First-principles data

Crystal; Case; Theory; Remark; Energy of reaction per attached molecule starting from the unfunctionalised substrate and the gas (negative if downhill) [eV]; Substrate workfunction (WF) before SAM deposition [eV]
(111) face of bare copper; ordered monolayer of the phosphonic acid C12H27O3P (R-PO(OH)2 → RPO3* + H2, R = dodecyl), 4.55 molecules per nm², 1 per cell; r²SCAN+rVV10 on rev-vdW-DF2 geometries; not checked against measurements; -1.88; 4.96